| Crystal | System | Method | Remark | E_t − E_v (0/-1), 4H-SiC [eV] |
|---|---|---|---|---|
| near-interfacial Al atom occupying one Si site in a stack of SiO2 on the polar planes of 4H-SiC | d = 0.6 Å into 4H-SiC, interface 1: SiO2/Si-face 4H-SiC(0001) | r²SCAN | one site in one model; the same calculation in HSE06 missed its lab check | 0.12 |